Formula	Symmetry	System	Method	Remark	Result
N-on-O substitutional defect near the amorphous SiO2/amorphous InGaZnO4 heterointerface	-	site with 1 Ga, 1 In and 1 Zn neighbors in amorphous InGaZnO4, 2.5 Å away from interface 1	TASK	one site in one model; a metastable level in HSE06; the glass itself may hold the carrier; the same calculation in HSE06 missed its lab check	Fermi level above the amorphous InGaZnO4 VBM at which charge states 0 and -1 have equal formation energy 0.87 eV
α-quartz SiO2	P3221	C on O's site next to C on O's site, in its lowest form at each charge	HSE06	depends on the cell's size; not checked against measurements	pressure dependence of the (0/-1) level above E_V, d(E_T − E_V)/dP 41 meV/GPa; pressure derivative of the (0/-1) level depth below the conduction-band minimum 64 meV/GPa
antipolar Hf0.5Zr0.5O2 (orthorhombic, Pbca, No. 61) with site occupancies of 6.25% Sc (cation) and 3.12% H (anion)	-	fully relaxed, single Hf15Zr15Sc2O62H2 SQS	PBEsol	not checked against measurements	shortest pseudocubic lattice parameter 5.003 Å; pseudocubic lattice parameter b_pc, with a_pc ≤ b_pc ≤ c_pc 5.061 Å; maximum pseudocubic lattice parameter 5.223 Å
bixbyite In2O3	Ia-3	C_O–Sn_In, charge 0, spin 1/2, on the In site with 6 O at a mean 2.18 Å, about C1 symmetry, nucleus: In with 5 O at 2.14 to 2.43 Å and 1 C at 2.18 Å, 2.18 Å from the atom with the most spin	r2SCAN on HSE06 geometries	-	quadrupolar coupling constant C_Q of ¹¹⁵In -251 MHz; net unpaired spin inside the atomic Voronoi polyhedron -0.003 electrons
ZB InAs	-	point defect Co_i, under the most favourable growth conditions for the dopant, Δμ_Co = 0 eV relative to the elemental phase	r2SCAN+rVV10 with HSE06 band edges	a lower state may be missing; the defect may not keep this charge in a larger cell; not checked against measurements	formation energy at the VBM for charge state +3 1.85 eV
OH-terminated amorphous HfO2 (6.7 OH nm⁻²)	-	surface Hf atom (bonded to 6 O, and to N of the adsorbate; 3.2 Å below the adsorbate-free surface's top heavy atom) beside intact adsorbed SiH3(NEt2), coverage = 0.84/nm2	r2SCAN+rVV10	one small patch, and a learned potential made the glass	smallest bonded Hf–O distance 2.01 Å; maximum Hf–O bond length 2.26 Å; d(Hf–N_ads) 2.68 Å
transition state in the aqueous oxidation of the Si-H bond of Si(GeH3)3-H (a cluster model of SiGe) by H2O2 with HF	-	3 further explicit waters, etchant at 1 mol/L, its parts already together, one-step oxidation; at this point: Si-O forms, H-O forms, Si-H breaks, O-O breaks and 4 H transfers	B3LYP-D4/C-PCM	-	Si–H distance to the leaving group 1.539 Å; imaginary frequency magnitude 525 cm-1; length of the forming Si–O bond 1.883 Å; bond angle between the attacking and departing groups 63 degrees
wurtzite ZnO with 8.33% Cd on the cation sublattice	-	(0001)-oriented film at 0% epitaxial strain, biaxial, one Zn44Cd4O48 special quasirandom structure, uniform switching through the hexagonal layered (h-BN-type) phase	r2SCAN	the same calculation in r2SCAN+rVV10 missed its lab check; real films switch at far lower fields	intrinsic coercive field for forward switching, from the steepest slope of the energy path 28.0 MV/cm; backward-switching intrinsic E_c, from the steepest gradient of the energy–polarization path 28.0 MV/cm
InGaZnO4 (R3m) with Pb on 25% of the Zn sites (3.1×10²¹ cm⁻³)	-	crystal with Ga and Zn in separate layers, periodic array of neutral dopants, at the undoped r2SCAN lattice, site symmetry m, no spin-orbit coupling	HSE06 on r2SCAN geometries	not checked against measurements; the host is distorted throughout the cell	theoretical ⟨E⟩ − E_v of the impurity band in the bandgap 2.04 eV; theoretical bottom of the impurity band in the band gap, measured from the valence band maximum 1.27 eV; theoretical in-gap impurity band maximum above the valence band edge 2.27 eV; in-gap impurity band (IB) occupancy 100 %; Pb contribution to the impurity band in the band gap 33 %; fraction of the in-gap impurity band localized on the nearest neighbors of Pb 53 %
a-GaZnO (Ga:Zn = 5:1)	-	O atom (bonded to 3 Ga; 2.95 Å from the defect) at an O vacancy with one H 3.9 Å away (charge +1; as H on metal; the missing O was bonded to 3 Ga; the metals nearest to the vacant site are Ga at 1.8 Å, Ga at 2.1 Å, Ga at 2.4 Å, Ga at 2.9 Å and Ga at 3.2 Å)	r2SCAN	not checked against measurements; a learned potential made the glass; without the cell's charged background, about 0.2 eV higher per unit of positive charge; with the core hole its sign may differ	initial-state O 1s core-level shift (CLS) from the mean O binding energy in the defect-free film 0.51 eV; O 1s BE shift (initial state only, same atom, defective minus pristine) -0.08 eV
first transition state in the aqueous oxidation of the Si-Si bond of SiHF2-SiH3 (a cluster model of silicon) by H2O2 with HF	-	3 further explicit waters, etchant at 1 mol/L, its parts already together, multistep oxidation; at this point: Si-O forms and H transfer	B3LYP-D4/C-PCM	-	length of the Si–Si bond to the leaving group 2.359 Å; imaginary frequency magnitude 505 cm-1; length of the forming Si–O bond 1.951 Å; bond angle between the attacking and departing groups 87 degrees
amorphous In-Ga-Zn-O (In:Ga:Zn = 2:3:1)	-	Zn atom (neighbours O at 1.90, 1.92, 2.01 and 2.08 Å; nearest metal Ga at 3.01 Å; 2.35 Å from the defect) at an O vacancy (charge +2; the missing O was bonded to 2 In, 1 Ga and 1 Zn; nearest metals In at 2.3 Å, Zn at 2.3 Å, In at 2.9 Å, Ga at 2.9 Å and Ga at 3.4 Å)	HSE06 on r2SCAN geometries	such values missed their lab check; a learned potential made the glass	⁶⁷Zn quadrupolar coupling constant C_Q 27.2 MHz; asymmetry parameter η of the electric field gradient tensor 0.87
Mo3Si	Pm-3n	dissolved Ge, rich limits set by the pure elements or spontaneous vacancies, ignoring other compounds	RPBE on r2SCAN geometries	the same calculation in r2SCAN missed its lab check; this route is in doubt	equilibrium activation energy for diffusion by the Mo vacancy mechanism, relative to its most stable site (Mo-rich limit) 6.03 eV; Q (V_Mo mechanism, equilibrium, Si-rich, from the most stable site) 3.99 eV
HBr-modified Si(100) (6.8 HBr nm⁻² added to the bare p(2×2) buckled-dimer surface)	-	recoil ejection of Br from the surface, 1.18 nm² slab at 0 K, outermost Br launched along the outward normal, 1 bond to substrate Si	HSE06 on r2SCAN geometries	the same calculation in r2SCAN missed its lab check on differences between elements' cohesive energies	rigid dissociation energy for loss of neutral Br (no atoms relaxed) 3.77 eV
single free-standing layer of hexagonal BN	-	one impact of a neutral 50 eV Ar atom, incident at 75° from the normal, on a line that passes 1.94 Å from N at the top and 1.56 Å from B at the top, slab at 0 K	r2SCAN molecular dynamics	one trajectory, not a mean	maximum depth d_max of Ar below the topmost host atom (negative above it) -1.91 Å; projectile–B distance of closest approach 2.04 Å; projectile–N distance of closest approach 2.15 Å; largest kinetic energy acquired by a recoiling B atom of the target 0.43 eV; largest kinetic energy acquired by a recoiling N atom of the target 0.93 eV
the reactant complex of the gas-phase ligand exchange ZrH2Cl2 + SiH4 → ZrH3Cl + SiH3Cl	-	singlet	ωB97X-D3(BJ)	-	ΔS(298 K, 1 bar) relative to separated reactants -143.6 J/(mol K); length of the additional Zr-Si bond between the two reactants 2.82 Å; Mayer bond order of the additional Zr–Si bond between the two reactants 0.43; length of the additional Zr-H bond between the two reactants 2.24 Å; Mayer bond order of the additional Zr–H bond between the two reactants 0.16; q_Hirshfeld (first reactant fragment) -0.19 e